{"formula": "Mn6SiGeC2", "sg": "I-42m", "xc": "HSE06", "remark": "doubtful: it relaxed to a cell whose proportions differ from the given one's by over 8%", "density of states within about 0.2 eV of the Fermi energy [states/eV per atom]": 0.327, "spin polarisation near the Fermi level [%]": -44.10, "maximum local spin moment [μB]": 3.805}
{"formula": "HfTiAsP", "sg": "P6₃mc", "xc": "PBEsol", "density of states within about 0.2 eV of the Fermi energy [states/eV per atom]": 0.286, "Voigt–Reuss–Hill shear modulus [GPa]": 90.04, "isotropic Young's modulus in the Voigt–Reuss–Hill (VRH) scheme [GPa]": 223.1, "elastic stiffness c11 [GPa]": 223.1, "elastic stiffness c12 [GPa]": 88.69, "elastic stiffness c13 [GPa]": 103.5}
{"formula": "PtCoGeSi", "sg": "P4mm", "xc": "MVS", "density of states within about 0.2 eV of the Fermi energy [states/eV per atom]": 0.686, "average Fermi velocity [10⁵ m/s]": 2.738}
{"formula": "MAX-phase Ti₂GaN", "case": "-0.8% [1-100] uniaxial strain", "xc": "r2SCAN+SOC", "density of states within about 0.2 eV of the Fermi energy [states/eV per atom]": 0.396}
{"formula": "CoNi₅Cu₄", "sg": "P4/mmm", "xc": "PBEsol", "density of states within about 0.2 eV of the Fermi energy [states/eV per atom]": 1.093, "maximum local spin moment [μB]": 1.651}
{"formula": "Co₄Ga₃Sn", "sg": "P4/mmm", "case": "+0.75% [100] uniaxial strain", "xc": "MS0", "density of states within about 0.2 eV of the Fermi energy [states/eV per atom]": 0.450}
{"formula": "ZrNbMn₂", "sg": "P4/mmm", "xc": "r2SCAN", "density of states within about 0.2 eV of the Fermi energy [states/eV per atom]": 1.098, "spin polarisation near the Fermi level [%]": -32.72, "maximum local spin moment [μB]": 2.769}
{"formula": "PbO2", "sg": "I41/amd", "case": "+1% biaxial strain in the (100) plane", "xc": "WC", "density of states within about 0.2 eV of the Fermi energy [states/eV per atom]": 0.609, "E(ε) − E(0) [meV per atom]": 1.990, "avg. in-plane stress (+ = tension) [GPa]": 1.702}